Computed values

| Compound | Symmetry | System | Theory | Remark | Result |
|---|---|---|---|---|---|
| Fe4Pt4Ni | I4/mmm | - | SevenNet-0 (machine-learned potential) | - | lowest q = 0 optical phonon frequency ν_opt (minus sign if imaginary) 18.39 cm-1 |
| C₄₀H₆₀N₂O₆ | P1̄ | at 2 GPa | rVV10 | - | lowest q = 0 optical phonon frequency ν_opt (minus sign if imaginary) 55.03 cm-1 |
| ScNi₃B₂ | P6/mmm | - | DFT-PBEsol | - | lowest q = 0 optical phonon frequency ν_opt (minus sign if imaginary) 153.5 cm-1 |
| C10HgMn2O10 | P-1 | - | r2SCAN+rVV10 | - | lowest q = 0 optical phonon frequency ν_opt (minus sign if imaginary) 49.66 cm-1 |
| BaCu₂TiS₄ | I222 | - | MACE-MPA-0 (machine-learned potential) | - | lowest q = 0 optical phonon frequency ν_opt (minus sign if imaginary) -35.50 cm-1 |
| C5H5BrNO4Re | P-1 | - | rVV10 | - | lowest q = 0 optical phonon frequency ν_opt (minus sign if imaginary) 19.93 cm-1 |
| Be₂HgZn₂Te₅ | I4̄m2 | - | PET-MAD-S 1.6+D3(BJ) (machine-learned potential) | - | lowest q = 0 optical phonon frequency ν_opt (minus sign if imaginary) 27.96 cm-1 |
| K2ZrPoO6 | Fm-3m | - | DFT-PBEsol | - | lowest q = 0 optical phonon frequency ν_opt (minus sign if imaginary) 73.17 cm-1; n_e − n_o 0.000 |
| Co₂Rh₃Al₃ | P4/mmm | - | DFT-PBEsol | - | lowest q = 0 optical phonon frequency ν_opt (minus sign if imaginary) 101.3 cm-1 |
| RuCu3Al8 | C222 | - | MACE-MPA-0 (machine-learned potential) | - | lowest q = 0 optical phonon frequency ν_opt (minus sign if imaginary) 73.40 cm-1 |
| Y4H11F | Cm | - | PET-MAD-S 1.6 (machine-learned potential) | - | lowest q = 0 optical phonon frequency ν_opt (minus sign if imaginary) 94.49 cm-1 |
| Co₄PtCu | P6̄ | - | DFT (LDA) | - | lowest q = 0 optical phonon frequency ν_opt (minus sign if imaginary) 140.6 cm-1 |
| MgCl2 | - | sheet, +1% biaxial strain in its plane | DFT-HSE06 | - | lowest q = 0 optical phonon frequency ν_opt (minus sign if imaginary) 153.5 cm-1 |
| MnCoPd₂Cu₈ | I4mm | - | MACE-MPA-0 (machine-learned potential) | - | lowest q = 0 optical phonon frequency ν_opt (minus sign if imaginary) 83.90 cm-1 |
| NbFeBC | P4/nmm | - | MACE-MPA-0 (machine-learned potential) | - | lowest q = 0 optical phonon frequency ν_opt (minus sign if imaginary) 91.45 cm-1 |
| Ni₉AuSn₂ | P3̄m1 | - | MACE-MPA-0 (machine-learned potential) | - | lowest q = 0 optical phonon frequency ν_opt (minus sign if imaginary) 41.97 cm-1 |
| LiAg₂BiSe₄ | I4̄ | - | PET-MAD-S 1.6 (machine-learned potential) | - | lowest q = 0 optical phonon frequency ν_opt (minus sign if imaginary) 14.62 cm-1 |
| Co₂Ni₂Cu₃ | Imm2 | - | DFT-PBEsol | - | lowest q = 0 optical phonon frequency ν_opt (minus sign if imaginary) 78.83 cm-1 |
| In₄Bi | P3̄m1 | - | PET-OMAD-S (machine-learned potential) | - | lowest q = 0 optical phonon frequency ν_opt (minus sign if imaginary) 19.16 cm-1 |
| Pt₇Al | Fm3̄m | - | DFT-PBEsol | - | lowest q = 0 optical phonon frequency ν_opt (minus sign if imaginary) 51.32 cm-1 |
| Nb₈Rh | Fmmm | - | DFT-PBEsol | - | lowest q = 0 optical phonon frequency ν_opt (minus sign if imaginary) 122.5 cm-1 |
| Ca₄PS₂Cl | I4/mmm | - | DFT-PBEsol | - | lowest q = 0 optical phonon frequency ν_opt (minus sign if imaginary) 111.6 cm-1 |
| Cs2LiNF6 | Fm-3m | - | DFT-r2SCAN | - | lowest q = 0 optical phonon frequency ν_opt (minus sign if imaginary) -364.9 cm-1 |
| TaFe4Hg | F-43m | - | DFT-PBEsol | - | lowest q = 0 optical phonon frequency ν_opt (minus sign if imaginary) 132.6 cm-1 |
| AlB2-type HfB₂ | - | - | DFT-PBEsol | - | lowest q = 0 optical phonon frequency ν_opt (minus sign if imaginary) 451.3 cm-1 |
| Sr₂NaAuO₄ | P4/mmm | - | SevenNet-l3i5 (machine-learned potential) | - | lowest q = 0 optical phonon frequency ν_opt (minus sign if imaginary) 57.61 cm-1 |
| AlB2-type VB₂ | - | - | DFT (LDA) | - | lowest q = 0 optical phonon frequency ν_opt (minus sign if imaginary) 495.5 cm-1 |
| B₄N₂PAs | Pmm2 | - | rev-vdW-DF2 | - | lowest q = 0 optical phonon frequency ν_opt (minus sign if imaginary) -83.75 cm-1; reflectance R at λ = 589 nm 31.97 %; real refractive index (589 nm) 3.161; k at 589 nm 1.128; real refractive index (193 nm) 2.287; k at 193 nm 0.778 |
| rock-salt CrC | - | -2% biaxial strain in the (001) plane | DFT-r2SCAN | doubtful | lowest q = 0 optical phonon frequency ν_opt (minus sign if imaginary) 375.9 cm-1 |
| HfZrAg | P4/mmm | - | PET-MAD-S 1.6 (machine-learned potential) | - | lowest q = 0 optical phonon frequency ν_opt (minus sign if imaginary) 67.83 cm-1 |
| FeSi₂C₆P₆ | P3̄1m | - | r2SCAN+rVV10 | - | lowest q = 0 optical phonon frequency ν_opt (minus sign if imaginary) 39.19 cm-1 |
| TaMnGa | I4mm | - | DFT-PBEsol | - | lowest q = 0 optical phonon frequency ν_opt (minus sign if imaginary) 157.6 cm-1 |